Simulation summary

In2 Se6 Ta3(10$\bar{1}$1) surface (R32, No. 155), 5.0 Å film by DFT (r2SCAN) (remark: doubtful: it includes the strain energy of another functional's geometry) -> surface energy γ 0.72 J m-2
Nb2 P1 Zr1 (Cmcm, No. 63), neutral phosphorus-on-niobium antisite defect (P$_{Nb}$), 24-atom cell, from the pure elements by DFT (PBEsol) -> formation energy E$_f$ 0.38 eV
Ag1 In1 Se2 (R$\bar{3}$m, No. 166), copper on the silver site (Cu$_{Ag}$), 1 in 7 by hybrid DFT (HSE06) (remark: doubtful: it includes the strain energy of another functional's geometry) -> substitution energy 0.42 eV
La4 Po1 Te3 (Pm$\bar{3}$m, No. 221) by DFT (r2SCAN) -> density 6.834 g/cm³, mean nearest-neighbour distance 3.266 Å, lattice parameter a 6.533 Å, average distance between Po and its 6 nearest neighbours 3.266 Å, average distance between Te and its 6 nearest neighbours 3.266 Å
ordered ZnS$_{0.6}$Te$_{0.4}$ (Cm, No. 8), neutral tellurium vacancy (V$_{Te}$) (site 2 of 2), 30-atom cell, from the pure elements by PET-OMat-S (machine-learned potential) -> formation energy E$_f$ 2.19 eV
chloromagnesite (MgCl$_2$), isolated sheet, 1 layer by DFT-LDA -> cleavage energy E$_{cl}$ 0.17 J m-2
orthorhombic WB, titanium on the tungsten site (Ti$_{W}$), 1 in 14 by mBEEF -> DOS near E$_F$ (about ±0.4 eV) 0.363 states/eV per atom
Ru9 Ta2 W1 (P4/mmm, No. 123), neutral ruthenium vacancy (V$_{Ru}$) (site 1 of 4), 48-atom cell, from the pure elements by GAM (remark: doubtful: it includes the strain energy of another functional's geometry) -> formation energy E$_f$ 3.63 eV